First-principles data

Ba$_2$AuO$_4$(001) surface (space group I4/mmm), 12.9 Å film
functional: DFT-r2SCAN
remark: doubtful
work function: 3.07 eV

CuInGe$_2$O$_6$ (space group R3)
functional: DFT-PBEsol
density of states within about 0.4 eV of the Fermi level: 0.677 states/eV per atom